Calculated properties

WC gives Na4Cl3Br (I4/mmm) an average electron effective mass of 0.37 m₀.